Simulation summary

| formula | system | theory | result |
|---|---|---|---|
| third intermediate in the aqueous cleavage of the Si-N bond of Si(OSiH3)2(NH2)-NHSiH3 (a cluster model of silicon oxynitride) by F⁻ | 3 further explicit waters, etchant at 1 mol/L, associative path; at this point: adduct | ωB97M-V/SMD//B3LYP-D4 | Si-N Wiberg bond order (bond to the leaving group) 0.61; intrinsic atomic orbital charge on the central Si 1.79 e; intrinsic atomic orbital charge on the leaving N -1.18 e; Si-F Wiberg bond order (new bond) 0.47 |
| intermediate in the aqueous cleavage of the Si-N bond of Si(NH2)3-NH2 (a cluster model of silicon nitride) by HF | 3 further explicit waters, etchant at 1 mol/L, associative path; at this point: adduct | ωB97M-V/SMD//B3LYP-D4 | Si-N Wiberg bond order (bond to the leaving group) 0.39; intrinsic atomic orbital charge on the central Si 1.78 e; intrinsic atomic orbital charge on the leaving N -0.77 e; Si-F Wiberg bond order (new bond) 0.49 |
| first transition state for Si-N bond cleavage in the silicon nitride cluster model Si(NHSiH3)2F-NHSiH3 by HF in water | 3 further explicit waters, etchant at 1 mol/L, associative path; at this point: Si-F forms and 2 H transfers | ωB97M-V/SMD//B3LYP-D4 | Si-N Wiberg bond order (bond to the leaving group) 0.78; intrinsic atomic orbital charge on the central Si 1.84 e; intrinsic atomic orbital charge on the leaving N -1.20 e; Si-F Wiberg bond order (forming bond) 0.10 |
| second transition state in the aqueous cleavage of the Si-N bond of SiF3-NHSiH3 (a cluster model of silicon nitride) by water | 3 further explicit waters, in pure water, associative path; at this point: H transfer | ωB97M-V/SMD//B3LYP-D4 | Si-N Wiberg bond order (bond to the leaving group) 0.77; intrinsic atomic orbital charge on the central Si 1.97 e; intrinsic atomic orbital charge on the leaving N -1.20 e |
| fourth transition state in the aqueous cleavage of the Si-N bond of Si(NH2)2F-NHSiH3 (a cluster model of silicon nitride) by HF with H3PO4 | 3 further explicit waters, etchant at 1 mol/L, its parts already together, associative path; at this point: 2 H transfers | ωB97M-V/SMD//B3LYP-D4 | Si-N Wiberg bond order (bond to the leaving group) 0.64; intrinsic atomic orbital charge on the central Si 1.85 e; intrinsic atomic orbital charge on the leaving N -1.20 e |
| third intermediate in the aqueous cleavage of the Si-N bond of SiF3-NHSiH3 (a cluster model of silicon nitride) by F⁻ | 3 further explicit waters, etchant at 1 mol/L, associative path; at this point: adduct | ωB97M-V/SMD//B3LYP-D4 | Si-N Wiberg bond order (bond to the leaving group) 0.40; intrinsic atomic orbital charge on the central Si 1.96 e; intrinsic atomic orbital charge on the leaving N -0.94 e; Si-O Wiberg bond order (new bond) 0.55 |
| the second transition state in the aqueous cleavage of the Si-N bond of Si(NH2)3-N(CH3)SiH3 (a cluster model of SiCN) by HF with H3O⁺ | 3 further explicit waters, etchant at 1 mol/L, its parts already together, associative path; at this point: Si-O forms | ωB97M-V/SMD//B3LYP-D4 | Si-N Wiberg bond order (bond to the leaving group) 0.71; intrinsic atomic orbital charge on the central Si 1.77 e; intrinsic atomic orbital charge on the leaving N -1.03 e; Si-O Wiberg bond order (forming bond) 0.14 |
| second intermediate in the aqueous cleavage of the Si-N bond of Si(OSiH3)3-NHSiH3 (a cluster model of silicon oxynitride) by F⁻ | 3 further explicit waters, etchant at 1 mol/L, associative path; at this point: adduct | ωB97M-V/SMD//B3LYP-D4 | Si-N Wiberg bond order (bond to the leaving group) 0.38; intrinsic atomic orbital charge on the central Si 1.84 e; intrinsic atomic orbital charge on the leaving N -0.94 e |
| fourth intermediate in the aqueous cleavage of the Si-N bond of Si(NH2)2F-NHSiH3 (a cluster model of silicon nitride) by H3PO4 | 1 further explicit water, etchant at 1 mol/L, associative path; at this point: adduct | ωB97M-V/SMD//B3LYP-D4 | Si-N Wiberg bond order (bond to the leaving group) 0.62; intrinsic atomic orbital charge on the central Si 1.79 e; intrinsic atomic orbital charge on the leaving N -1.14 e |
| second intermediate that forms as water, with the help of NH3, splits the Si–N bond of the silicon nitride model cluster Si(NH2)3-N(SiH3)2 in aqueous solution | 3 further explicit waters, etchant at 1 mol/L, associative path; at this point: adduct | ωB97M-V/SMD//B3LYP-D4 | Si-N Wiberg bond order (bond to the leaving group) 0.65; intrinsic atomic orbital charge on the central Si 1.71 e; intrinsic atomic orbital charge on the leaving N -1.33 e; Si-O Wiberg bond order (new bond) 0.58 |
| the first transition state in the aqueous cleavage of the Si-N bond of Si(NH2)3-N(SiH3)2 (a cluster model of silicon nitride) by HF2⁻ with NH4⁺ | 3 further explicit waters, etchant at 1 mol/L, its parts already together, associative path; at this point: Si-F forms | ωB97M-V/SMD//B3LYP-D4 | Si-N Wiberg bond order (bond to the leaving group) 0.78; intrinsic atomic orbital charge on the central Si 1.74 e; intrinsic atomic orbital charge on the leaving N -1.32 e; Si-F Wiberg bond order (forming bond) 0.12 |
| second reaction intermediate for Si–N bond cleavage by H3PO4 in the silicon nitride cluster model Si(NH2)3-NHSi(NH2)3 in aqueous solution | 3 further explicit waters, etchant at 1 mol/L, associative path; at this point: adduct | ωB97M-V/SMD//B3LYP-D4 | Si-N Wiberg bond order (bond to the leaving group) 0.41; intrinsic atomic orbital charge on the central Si 1.73 e; intrinsic atomic orbital charge on the leaving N -0.94 e; Si-O Wiberg bond order (new bond) 0.65 |
| second intermediate in the aqueous cleavage of the Si-N bond of SiF3-NHSiH3 (a cluster model of silicon nitride) by water (helped by ethylenediamine) | 3 further explicit waters, etchant at 1 mol/L, associative path; at this point: adduct | ωB97M-V/SMD//B3LYP-D4 | Si-N Wiberg bond order (bond to the leaving group) 0.76; intrinsic atomic orbital charge on the central Si 1.93 e; intrinsic atomic orbital charge on the leaving N -1.19 e; Si-O Wiberg bond order (new bond) 0.72 |
| third transition state in the aqueous cleavage of the Si-N bond of Si(CH2SiH3)(OH)2-NHSiH3 (a cluster model of SiCN) by water (helped by H3PO4) | 3 further explicit waters, etchant at 1 mol/L, associative path; at this point: Si-N breaks | ωB97M-V/SMD//B3LYP-D4 | Si-N Wiberg bond order (bond to the leaving group) 0.20; intrinsic atomic orbital charge on the central Si 1.77 e; intrinsic atomic orbital charge on the leaving N -0.97 e |
| the second transition state in the aqueous cleavage of the Si-N bond of Si(NH2)3-NHSiF3 (a cluster model of silicon nitride) by water | 3 further explicit waters, in pure water, associative path; at this point: 2 H transfers | ωB97M-V/SMD//B3LYP-D4 | Si-N Wiberg bond order (bond to the leaving group) 0.64; intrinsic atomic orbital charge on the central Si 1.72 e; intrinsic atomic orbital charge on the leaving N -1.25 e |
| fourth intermediate in the aqueous cleavage of the Si-N bond of Si(OSiH3)(NH2)2-NHSiH3 (a cluster model of silicon oxynitride) by water (helped by H3PO4) | 3 further explicit waters, etchant at 1 mol/L, associative path; at this point: adduct | ωB97M-V/SMD//B3LYP-D4 | Si-N Wiberg bond order (bond to the leaving group) 0.63; intrinsic atomic orbital charge on the central Si 1.73 e; intrinsic atomic orbital charge on the leaving N -1.15 e |
| third intermediate in the aqueous cleavage of the Si-N bond of Si(NH2)3-NHSiF3 (a cluster model of silicon nitride) by water (helped by H3PO4) | 3 further explicit waters, etchant at 1 mol/L, associative path; at this point: adduct | ωB97M-V/SMD//B3LYP-D4 | Si-N Wiberg bond order (bond to the leaving group) 0.66; intrinsic atomic orbital charge on the central Si 1.76 e; intrinsic atomic orbital charge on the leaving N -1.25 e; Si-O Wiberg bond order (new bond) 0.72 |
| third intermediate in the aqueous cleavage of the Si-N bond of Si(NHSiH3)2(NH2)-NHSiH3 (a cluster model of silicon nitride) by HF2⁻ | 3 further explicit waters, etchant at 1 mol/L, associative path; at this point: adduct | ωB97M-V/SMD//B3LYP-D4 | Si-N Wiberg bond order (bond to the leaving group) 0.41; intrinsic atomic orbital charge on the central Si 1.74 e; intrinsic atomic orbital charge on the leaving N -0.95 e; Si-F Wiberg bond order (new bond) 0.45 |
| the second transition state in the aqueous cleavage of the Si-N bond of Si(OH)3-NHSiH3 (a cluster model of silicon nitride) by H3PO4 | 3 further explicit waters, etchant at 1 mol/L, associative path; at this point: Si-N breaks | ωB97M-V/SMD//B3LYP-D4 | Si-N Wiberg bond order (bond to the leaving group) 0.16; intrinsic atomic orbital charge on the central Si 1.91 e; intrinsic atomic orbital charge on the leaving N -0.99 e |
| the second transition state in the aqueous cleavage of the Si-N bond of Si(OH)3-NHSiH3 (a cluster model of silicon nitride) by two HF | 3 further explicit waters, etchant at 1 mol/L, its parts already together, associative path; at this point: Si-N breaks | ωB97M-V/SMD//B3LYP-D4 | Si-N Wiberg bond order (bond to the leaving group) 0.14; intrinsic atomic orbital charge on the central Si 1.96 e; intrinsic atomic orbital charge on the leaving N -1.00 e |
| second transition state in the aqueous cleavage of the Si-N bond of Si(OSiH3)(NH2)2-NHSiH3 (a cluster model of silicon oxynitride) by HF2⁻ | 3 further explicit waters, etchant at 1 mol/L, associative path; at this point: H transfer | ωB97M-V/SMD//B3LYP-D4 | Si-N Wiberg bond order (bond to the leaving group) 0.51; intrinsic atomic orbital charge on the central Si 1.81 e; intrinsic atomic orbital charge on the leaving N -1.04 e |
| first intermediate in the aqueous cleavage of the Si-N bond of SiH2(NH2)-NHSiH3 (a cluster model of hydrogen-rich nitride or polysilazane) by HF with H3O⁺ | 3 further explicit waters, etchant at 1 mol/L, its parts already together, associative path; at this point: adduct | ωB97M-V/SMD//B3LYP-D4 | Si-N Wiberg bond order (bond to the leaving group) 0.78; intrinsic atomic orbital charge on the central Si 1.24 e; intrinsic atomic orbital charge on the leaving N -1.17 e; Si-O Wiberg bond order (new bond) 0.35 |
| third transition state in the aqueous cleavage of the Si-N bond of Si(OH)3-N(SiH3)2 (a cluster model of silicon nitride) by water | 3 further explicit waters, in pure water, associative path; at this point: Si-N breaks | ωB97M-V/SMD//B3LYP-D4 | Si-N Wiberg bond order (bond to the leaving group) 0.22; intrinsic atomic orbital charge on the central Si 1.89 e; intrinsic atomic orbital charge on the leaving N -1.12 e |
| third transition state for cleavage of the Si–N bond in the SiCN cluster model Si(CH3)(NH2)2-NHSiH3 by HF2⁻ in aqueous solution | 3 further explicit waters, etchant at 1 mol/L, associative path; at this point: H transfer | ωB97M-V/SMD//B3LYP-D4 | Si-N Wiberg bond order (bond to the leaving group) 0.37; intrinsic atomic orbital charge on the central Si 1.72 e; intrinsic atomic orbital charge on the leaving N -0.98 e |
| the first transition state in the aqueous cleavage of the Si-N bond of Si(NHSiH3)3-NH2 (a cluster model of silicon nitride) by H2F3⁻ | 3 further explicit waters, etchant at 1 mol/L, associative path; at this point: Si-F forms | ωB97M-V/SMD//B3LYP-D4 | Si-N Wiberg bond order (bond to the leaving group) 0.55; intrinsic atomic orbital charge on the central Si 1.75 e; intrinsic atomic orbital charge on the leaving N -0.78 e; Si-F Wiberg bond order (forming bond) 0.13 |
| the third intermediate in the aqueous cleavage of the Si-N bond of Si(NH2)F2-N(SiH3)2 (a cluster model of silicon nitride) by HF with H3O⁺ | 3 further explicit waters, etchant at 1 mol/L, its parts already together, associative path; at this point: adduct | ωB97M-V/SMD//B3LYP-D4 | Si-N Wiberg bond order (bond to the leaving group) 0.47; intrinsic atomic orbital charge on the central Si 1.92 e; intrinsic atomic orbital charge on the leaving N -1.08 e; Si-O Wiberg bond order (new bond) 0.47 |
| fourth transition state in the aqueous cleavage of the Si-N bond of Si(NH2)3-NH2 (a cluster model of silicon nitride) by water (helped by H2PO4⁻) | 3 further explicit waters, etchant at 1 mol/L, associative path; at this point: H transfer | ωB97M-V/SMD//B3LYP-D4 | Si-N Wiberg bond order (bond to the leaving group) 0.69; intrinsic atomic orbital charge on the central Si 1.70 e; intrinsic atomic orbital charge on the leaving N -1.06 e |
| second intermediate in the aqueous cleavage of the Si-N bond of Si(NHSiH3)(OH)2-NHSiH3 (a cluster model of silicon nitride) by acid hydrolysis with H3O⁺ | 3 further explicit waters, etchant at 1 mol/L, associative path; at this point: adduct | ωB97M-V/SMD//B3LYP-D4 | Si-N Wiberg bond order (bond to the leaving group) 0.69; intrinsic atomic orbital charge on the central Si 1.80 e; intrinsic atomic orbital charge on the leaving N -1.15 e |
| first intermediate in the aqueous cleavage of the Si-N bond of Si(NH2)2F-NHSiH3 (a cluster model of silicon nitride) by HF with HCl | 3 further explicit waters, etchant at 1 mol/L, its parts already together, associative path; at this point: adduct | ωB97M-V/SMD//B3LYP-D4 | Si-N Wiberg bond order (bond to the leaving group) 0.81; intrinsic atomic orbital charge on the central Si 1.86 e; intrinsic atomic orbital charge on the leaving N -1.18 e |
| third activated complex formed as water breaks the Si–N bond of Si(NH2)F2-NHSiH3 (a cluster mimicking silicon nitride) with the help of H3PO4 in an aqueous medium | 3 further explicit waters, etchant at 1 mol/L, associative path; at this point: 2 H transfers | ωB97M-V/SMD//B3LYP-D4 | Si-N Wiberg bond order (bond to the leaving group) 0.60; intrinsic atomic orbital charge on the central Si 1.86 e; intrinsic atomic orbital charge on the leaving N -1.11 e |
| the fifth intermediate in the aqueous cleavage of the Si-N bond of Si(NH2)3-N(SiH3)2 (a cluster model of silicon nitride) by acid hydrolysis with H3O⁺ | 3 further explicit waters, etchant at 1 mol/L, associative path; at this point: adduct | ωB97M-V/SMD//B3LYP-D4 | Si-N Wiberg bond order (bond to the leaving group) 0.40; intrinsic atomic orbital charge on the central Si 1.72 e; intrinsic atomic orbital charge on the leaving N -1.08 e |
| first transition state in the aqueous cleavage of the Si-N bond of Si(OSi(OH)3)(OH)2-NHSiH3 (a cluster model of nitride with silica on it) by water (helped by H3PO4) | 3 further explicit waters, etchant at 1 mol/L, associative path; at this point: Si-O forms | ωB97M-V/SMD//B3LYP-D4 | Si-N Wiberg bond order (bond to the leaving group) 0.53; intrinsic atomic orbital charge on the central Si 1.89 e; intrinsic atomic orbital charge on the leaving N -0.95 e; Si-O Wiberg bond order (forming bond) 0.18 |